r²SCAN predicts that scandium magnesium oxide (Sc3MgO) (Pm-3m) has a magnetic moment of 0.00 μB per atom.

GW (G0W0@r²SCAN) gives Mg2Ge2As3P (C2) (start: r²SCAN) a theoretical band gap of 2.06 eV.

r²SCAN gives magnesium platinum phosphide (MgPtP) (Pnma) (spin-unpolarized) a volume of 15.8 Å³ per atom.

r²SCAN gives the (100) surface of Mn2FeSn (Imm2) a work function of 4.10 eV.

r²SCAN gives the (20-25) surface of Nb2W3Mo2 intermetallic (R-3m) a surface energy of 3.37 J/m².

r²SCAN+rVV10 gives Ca3C3Br2 (Cmcm) a formation energy of -1.07 eV per atom.

r²SCAN gives ZrMnNi intermetallic (Amm2) a magnetic moment of 0.86 μB per atom.

HSE06 predicts that Sc2ZrO5 (Cmc21) has a theoretical band gap of 6.18 eV.